First-principles data

- otherwise hydrogen-terminated Si(110) surface, reaction AsH2* + H* → AsH* + H2(g) (elimination from an adsorbed fragment; the group's H leaves with the other site's H) at two bonded surface atoms (Si-AsH2 and Si-H), computational cell spanning 1.25 nm^2: r²SCAN+rVV10 (remark: the path's product lies well above the lowest) zero-point correction to the reaction energy (to the separated products) -0.18 eV